{"formula": "the gas-phase dissociative ionization e⁻ + HfFCl2 → HfFCl + Cl⁺ + 2 e⁻", "xc": "B2GP-PLYP-D3(BJ)//ωB97X-D3(BJ)", "remark": "not checked against measurements", "thermochemical onset at 0 K [eV]": 18.09}
{"formula": "gas-phase ion-pair formation e⁻ + TiF2(NMe2) → TiF(NMe2)⁺ + F⁻ + e⁻", "xc": "CCSD(T)//ωB97X-D3(BJ)", "remark": "not checked against measurements", "thermochemical onset at 0 K [eV]": 9.89}
{"formula": "the gas-phase dissociative electron attachment e⁻ + Ti(OiPr)4 → Ti(OiPr)3 + OiPr⁻", "xc": "r2SCAN-D4//ωB97X-D3(BJ)", "remark": "not checked against measurements", "thermochemical onset at 0 K [eV]": 2.53}
{"formula": "gas-phase ion-pair formation e⁻ + Zn(iPr) → Zn⁺ + iPr⁻ + e⁻", "xc": "ωB97M-V//ωB97X-D3(BJ)", "remark": "not checked against measurements", "thermochemical onset at 0 K [eV]": 9.99}